crystal  space group  case  method  plasma energy of the free electrons [eV]
Ga$_3$ZnTh$_2$  #69  wavelength: 633, thickness: 10  r²SCAN, from the optical spectrum  3.08
Ti$_2$Zr$_3$Si$_3$  #193  wavelength: 633, thickness: 10  r²SCAN, from the optical spectrum  2.27